Calculated properties

| Compound | Space group | System | Theory | Remark | Result |
|---|---|---|---|---|---|
| InP | F-43m | Si on P's site at the P core of the 30° Shockley partial, Burgers vector 1/6⟨112⟩, line along ⟨110⟩, glide plane (111), core structure: glide set, with its core atoms paired along the line, one defect per 16.7 Å of line | HSE06 on r2SCAN geometries | the same calculation in r2SCAN missed its lab check in Si; includes the potential of a charged line, which depends on the cell | binding energy to the dislocation in charge state -1 (positive = attractive) 0.73 eV |
| GaAs | F-43m, #216 | N_As substitutional defect at a 30° Shockley partial with As core, Burgers vector 1/6⟨112⟩, line along ⟨110⟩, glide plane (111), core structure: glide set, with its core atoms paired along the line, one defect per 16.0 Å of line | HSE06 on r2SCAN geometries | the same calculation in r2SCAN missed its lab check in Si | binding energy to the dislocation in charge state 0 (positive = attractive) 0.64 eV |
| GaSb | F-43m, #216 | P_Sb substitutional defect at a 30° Shockley partial with Sb core, Burgers vector 1/6⟨112⟩, line along ⟨110⟩, glide plane (111), core structure: glide set, with its core atoms paired along the line, one defect per 17.3 Å of line | r2SCAN meta-GGA | this method missed its lab check in Si | binding energy to the dislocation in charge state 0 (positive = attractive) 0.27 eV |
| SiC | P6_3mc, #186 | Mg replacing Si at the C-core Frank partial of vacancy type, 4H polytype, Burgers vector 1/4[0001], line along ⟨11-20⟩, fault plane (0001), lowest core structure found, one defect per 12.3 Å of line | r2SCAN meta-GGA | this method missed its lab check in Si; the clean core has a lower form, which was corrected for; the core shifts or is rebuilt, so it depends on the defects' spacing | dislocation binding energy with the Fermi level at the middle of the band gap, positive if attractive, defect charge -2 in the bulk and -1 at the dislocation core 2.43 eV; binding energy to the dislocation in charge state +1 (positive = attractive) 4.43 eV; binding energy to the dislocation in charge state 0 (positive = attractive) 3.58 eV; binding energy to the dislocation in charge state -1 (positive = attractive) 2.84 eV; binding energy to the dislocation in charge state -2 (positive = attractive) 1.99 eV |